crystal & space group & theory & formation energy [eV per atom] \\
\hline
BaAu2SiS4 & I222 & r2SCAN+rVV10 & -0.98 \\